compound; space group; case; method; result
Mg2Cd2ZnHgO6; Cm; -; LDA; atomic volume 13.7 Å3/atom
Ag5CuSn2; Pm; under +0.8% of biaxial strain in the (001) plane (on the ordered crystal's own axes); LDA (VWN); DOS near E_F (about ±0.4 eV) 0.268 states/eV per atom